aluminium nitride (AlN), hydrogen-carbon pair ($\mathrm{H_{i}}$–$\mathrm{C_{N}}$), charge +1, Cs symmetry, local vibrational mode: the highest of 2, mainly a stretch of C-H / HSE06 at r2SCAN's lattice / harm. freq.: 2977 1/cm
orthorhombic hafnium(IV) oxide (HfO$_2$) (space group #29), vacancy-silicon pair ($\mathrm{V_{Hf}}$–$\mathrm{Si_{Hf}}$), charge -4, C1 symmetry, local vibrational mode: the highest of 3, mainly a stretch of O-Si / HSE06 at r2SCAN's lattice (remark: its lab check passed, but had no case like this) / harm. freq.: 1063 1/cm
α-cristobalite SiO2(101) with 4.9 single silanols per nm², band of the bend of OH bonded to Si (mixed with the Si-O stretch of OH bonded to Si; motion of the slab's own bonds; the lower in wavenumber of 2 such; 4 modes per cell) at the reacting site before the step O-MoOCl3* + NH3 → O-MoOCl2(NH2)* + HCl (earlier: MoOCl4 binds at O-H and loses Cl as HCl), 1.6 nm² cell / rev-vdW-DF2 (remark: such values missed their lab check in r2SCAN+rVV10) / intensity-weighted mean harmonic frequency: 872 1/cm
a-InGaZnO$_4$ terminated by OH at an areal density of 6.9 nm⁻², band of the bend of OH bonded to two Zn (mixed with the bend of OH bonded to Ga and In; the lower in wavenumber of 2 such; one mode per cell) at the reacting site after the step O-H* + AlMe3 → O-AlMe2* + CH4, slab model with a cell area of 1.2 nm² / DFT (PBEsol) (remark: such values missed their lab check in r2SCAN+rVV10; one small patch, and a learned potential made the glass; the product may have lower forms) / harm. freq.: 831 1/cm
cubic Y2O3 (space group Ia-3), Hf on Y's site next to Si on Y's site, charge -2, C1 symmetry, local vibrational mode: the only one found about its light atoms, mainly a stretch of O-Si / PBEsol at r2SCAN's lattice (remark: its lab check passed, but had no case like this) / harm. freq.: 637 1/cm
2H-tungsten(IV) sulfide (space group #194), hydrogen-vacancy pair ($\mathrm{H_{i}}$–$\mathrm{V_{S}}$), 2H polytype, at the measured lattice, charge -1, C3v symmetry, local vibrational mode: the highest of 2 / hybrid DFT (HSE06) (remark: the ground state's spin is unsure) / harm. freq.: 1198 1/cm
GaN(0001) with a full mixed monolayer on the first-layer Ga atoms (75% OH, 25% H$_2$O), band of the O-H stretch of weakly hydrogen-bonded OH bonded to Ga (the lower in wavenumber of 2 such; 5 modes per cell), slab model with a cell area of 1.0 nm² / DFT (PBEsol) (remark: the slab has an unscreened polarization field; another conformer than in r2SCAN+rVV10) / intensity-weighted mean harmonic frequency: 3447 1/cm
m-zirconium(IV) oxide, fluorine-silicon pair ($\mathrm{F_{i}}$–$\mathrm{Si_{Zr}}$), charge -1, C1 symmetry, local vibrational mode: the highest of 4, shared by the defect's Si and F / RPBE at r2SCAN's lattice (remark: its lab check passed, but had no case like this) / harm. freq.: 1042 1/cm
β-Si$_3$N$_4$(0001) covered with NH$_2$ (6.0 nm⁻²) and NH (6.0 nm⁻²), band of the antisymmetric C-H stretch of CH2 bonded to two C (mixed with the antisymmetric C-H stretch of CH3 bonded to C; one mode per cell) at the reacting site after the step N-H* + Si(nPr)(OMe)3 → N-Si(nPr)(OMe)2* + MeOH, slab model with a cell area of 1.5 nm² / DFT (PBEsol) (remark: such values missed their lab check in r2SCAN+rVV10; the product may have lower forms) / harm. freq.: 2981 1/cm
hydroxylated α-Al$_2$O$_3$(0001) surface with 15.3 bridging OH groups per nm², band of the antisymmetric C-H stretch of CH3 bonded to Si (6 modes per cell) at the reacting site before the step O-SiMe3* + ZnEt2 → O-ZnEt* + SiMe3Et (earlier: SiMe3(NMe2) binds at O-H and loses NMe2 as HNMe2), slab model with a cell area of 1.4 nm² / r2SCAN+rVV10 (remark: such values missed their lab check in r2SCAN+rVV10) / intensity-weighted mean harmonic frequency: 3082 1/cm / Morse estimate of the anharmonic vibrational wave number: 2953 1/cm / harmonic freq. (deuterated, H → D): 2279 1/cm
bare Ru(0001), gain peak (mostly the bend of CH bonded to two C and O) in the infrared difference spectrum (after less before, reacting groups only, field normal to the surface, 20 cm-1 line width) of the step AlMe2(OiPr) → AlMe(OiPr)* + Me*, 1.0 nm² cell / r2SCAN+rVV10 (remark: such values missed their lab check in r2SCAN+rVV10; the product may have lower forms) / harm. freq.: 1344 1/cm
2H-WSe2 (space group P63/mmc), Nb on W's site next to interstitial H, 2H polytype, at the measured lattice, charge 0, C2v symmetry, local vibrational mode: the 4th highest of 4, mostly of atoms other than the defect's H / DFT (r2SCAN) (remark: may lie within the host's longitudinal optical band) / harm. freq.: 325 1/cm
gallium monoarsenide (GaAs), lithium-magnesium pair ($\mathrm{Li_{i}}$–$\mathrm{Mg_{Ga}}$), charge 0, C2v symmetry, local vibrational mode: the highest of 6, shared by the defect's Mg and Li / DFT (r2SCAN) / harm. freq.: 396 1/cm / harmonic wavenumber for a supercell of 64 lattice sites with single-k-point sampling: 396 1/cm / harmonic frequency with ⁶Li replacing ⁷Li at the defect's Li site: 421 1/cm / harmonic mode frequency ω (defect Mg as ²⁶Mg instead of ²⁴Mg): 393 1/cm
indium monophosphide (InP), phosphorus-beryllium pair ($\mathrm{P_{In}}$–$\mathrm{Be_{In}}$), charge +1, Cs symmetry, local vibrational mode: the 13th highest of 14 found about its light atoms, in a phonon gap / DFT (r2SCAN) (remark: its lab check passed, but had no case like this; further local modes may be missing; the cell may be too small) / harm. freq.: 190 1/cm
bare Mo(110), band of the up-and-down vibration of H bonded to three Mo (mixed with the in-plane vibration of H bonded to three Mo; one mode per cell) at the reacting site before the step C5H5* + H* → CpH (earlier: CpH dissociates at a bond to H), 1.1 nm² cell / r2SCAN+rVV10 (remark: such values missed their lab check in r2SCAN+rVV10) / harm. freq.: 1160 1/cm / harmonic freq. (deuterated, H → D): 820 1/cm
p(2×2) asymmetric-dimer phase of bare Ge(100), band of the rock of CH3 bonded to Si (mixed with the antisymmetric Si-C stretch of CH3 bonded to Si; the 2nd highest in wavenumber of 3 such; 2 modes per cell) at the reacting site after the step SiMe3(NMe2) → SiMe3* + NMe2*, slab model with a cell area of 1.3 nm² / r2SCAN+rVV10 (remark: the product may have lower forms) / intensity-weighted mean harmonic frequency: 748 1/cm
zinc-blende GaP (space group F-43m), N on P's site next to interstitial H, charge 0, C3v symmetry, local vibrational mode: the highest of 4, mainly a stretch of N-H / HSE06 at r2SCAN's lattice / harmonic wavenumber for a supercell of 64 lattice sites with single-k-point sampling: 2976 1/cm
cubic red copper oxide (Cu$_2$O) (space group #224), hydrogen-nitrogen pair ($\mathrm{H_{i}}$–$\mathrm{N_{O}}$), charge 0, Cs symmetry, local vibrational mode: the 3rd highest of 5, a bend or wag of H across its bond to N / RPBE at r2SCAN's lattice (remark: the structure may be metastable in r2SCAN) / harm. freq.: 791 1/cm
clean (111) surface of gold, band of the rock of CH3 bonded to Si (the highest in wavenumber of 3 such; 3 modes per cell) at the reacting site after the step SiMe3(NMe2) → SiMe3* + NMe2*, slab model with a cell area of 1.2 nm² / r2SCAN+rVV10 (remark: such values missed their lab check in r2SCAN+rVV10; the real surface's full reconstruction is left out; the product may have lower forms) / intensity-weighted mean harmonic frequency: 824 1/cm / harmonic freq. (deuterated, H → D): 673 1/cm
cubic diindium trioxide, titanium-nitrogen pair ($\mathrm{Ti_{In}}$–$\mathrm{N_{O}}$), charge 0, C1 symmetry, local vibrational mode: the highest of 3, mainly a stretch of Ti-N / RPBE at r2SCAN's lattice (remark: its lab check passed, but had no case like this; the structure may be metastable in r2SCAN) / harm. freq.: 762 1/cm
3C-carborundum, hydrogen-boron pair ($\mathrm{H_{i}}$–$\mathrm{B_{C}}$), 3C polytype, charge 0, C2v symmetry, local vibrational mode: the 3rd highest of 3, in a phonon gap / PBEsol at r2SCAN's lattice (remark: its lab check passed, but had no case like this) / harm. freq.: 710 1/cm
clean 2×1-reconstructed Si$_{0.5}$Ge$_{0.5}$(001) surface, gain peak (mostly the Si-H stretch of SiH bonded to two Ge and Si) in the infrared difference spectrum (after less before, reacting groups only, field normal to the surface, 20 cm-1 line width) of the step BH3(g) → BH2* + H* (at the two atoms of one dimer (bare Si and bare Si)), slab model with a cell area of 2.5 nm² / r2SCAN+rVV10 (remark: the product may have lower forms) / harm. freq.: 2124 1/cm
hafnon (hafnium(IV) silicate), vacancy-silicon pair ($\mathrm{V_{Hf}}$–$\mathrm{Si_{Hf}}$), charge -4, C2 symmetry, local vibrational mode: the highest of 3 found about its light atoms, in a phonon gap / HSE06 at r2SCAN's lattice (remark: its lab check passed, but had no case like this) / harm. freq.: 787 1/cm